4H-silicon carbide (P6₃mc), started as P63mc (form 2) by rev-vdW-DF2 → total-energy difference E − E_P3m1 -792.9 meV atom⁻¹